Formula; Symmetry; System; Functional; Remark; Surface energy per unit area [J/m2]
Li₂MgPb (0001); P6₃/mmc; film thickness 17.3 Å; DFT-PBE; doubtful: it includes the strain energy of another functional's geometry; 0.3
NbSb₂ (1 1 0); C2/m; film thickness 13.4 Å; DFT-PBEsol; -; 1.3
TiW₅ (0 1 0); Cmmm; film thickness 13.5 Å; DFT-PBEsol; doubtful: it includes the strain energy of another functional's geometry; 3.5
ordered In₀.₅Al₀.₅P₀.₅As₀.₅ (112̄0); R3m; film thickness 10.1 Å; DFT (r2SCAN); doubtful: it includes the strain energy of another functional's geometry; 0.7
B2 CoFe (1 1 0); Pm3̄m; film thickness 6.0 Å; DFT-PBE; -; 2.3
thortveitite-type Ge₂In₂O₇ (1 1 0); C2/m; film thickness 10.5 Å; DFT (LDA); doubtful: it includes the strain energy of another functional's geometry; 1.2
h-PRuZr (101̄0); -; film thickness 11.1 Å; DFT (r2SCAN); doubtful: it includes the strain energy of another functional's geometry; 2.4
α-GaN (101̄0); -; film thickness 13.8 Å; SevenNet-l3i5 (machine-learned potential); -; 1.5
AgBr₂Cu (112̄0); R3m; film thickness 8.4 Å; DFT-PBE; -; 0.0
rock-salt ZrN; Fm-3m; (001) surface, 11.4 Å film; r²SCAN+rVV10; doubtful: it includes the strain energy of another functional's geometry; 1.9
NiAs-type CuSn (101̄0); -; film thickness 3.6 Å; SevenNet-0 (machine-learned potential); -; 0.5
Sb4SeTe5; Cm; (010) surface, 4.2 Å film; PBE+D3(BJ); doubtful: it includes the strain energy of another functional's geometry; 0.5
NTi (101̄0); P6₃/mmc; film thickness 10.1 Å; DFT (r2SCAN); doubtful: it includes the strain energy of another functional's geometry; 2.3
LiMgN (0 0 1); Pnma; film thickness 7.5 Å; DFT-PBEsol; -; 1.9
α-PbO2-type O₂Sn (0 0 1); -; film thickness 13.1 Å; rigid-ion Morse (force field); -; 2.0
MoSi₆W₂ (1 0 0); C2/m; film thickness 5.9 Å; SevenNet-0 (machine-learned potential); -; 1.8